Computed values

According to HISS, a Ge dangling bond (backed by two Ge and one Si) with added F near the interface of SiO2 on relaxed Si0.25Ge0.75(001) (0.5 Å into the Si0.25Ge0.75 from interface 2) (remark: one site in one model; the site was built around H, so may be tight; a lower structure may be missing; not checked against measurements) has a passivation energy referenced to molecular F2 (negative = exothermic, E_F at mid-gap of Si0.25Ge0.75) of -4.08 eV and a passivation energy E_pass (HF in, 1/2 H2 out, negative = exothermic) at midgap Fermi level of Si0.25Ge0.75 of -1.04 eV. At the r2SCAN level, near-interface C_O with added F in a-SiO2/a-InGaZnO4 (model 2) (1.9 Å into the amorphous InGaZnO4 from interface 1) (remark: one site in one model; includes a wider rearrangement of the stack; an unsure charge correction; its depth differs with its charge; not checked against measurements) shows a passivation energy with respect to molecular F2 for E_F at midgap of amorphous InGaZnO4 (exothermic < 0) of -2.87 eV and a defect passivation energy using HF precursor, 1/2 H2 released, mid-gap Fermi level of amorphous InGaZnO4 (negative = energy released) of -0.05 eV. At the HISS level, an N vacancy with 2 F atoms added near the interface between HfO2 and GaN(0001) (1.5 Å into the GaN from interface 1, the Ga face, (0001), of GaN against HfO2) (remark: one site in one model; the defect moves or rebonds away from this site; includes a wider rearrangement of the stack; not checked against measurements) shows a passivation energy referenced to molecular F2 (negative = exothermic, E_F at mid-gap of GaN) of -7.61 eV and a passivation reaction energy (negative if exothermic) from 2 HF, releasing H2 (Fermi level at mid-gap of GaN) of -1.53 eV. At the HSE06 level, an N vacancy with 2 F atoms added near the interface between SiO2 and GaN(1-100) (0.5 Å into the GaN from interface 1) (remark: one site in one model; the defect moves or rebonds away from this site; includes a wider rearrangement of the stack; not checked against measurements) shows a passivation energy referenced to molecular F2 (negative = exothermic, E_F at mid-gap of GaN) of -7.93 eV and a passivation reaction energy (negative if exothermic) from 2 HF, releasing H2 (Fermi level at mid-gap of GaN) of -2.12 eV.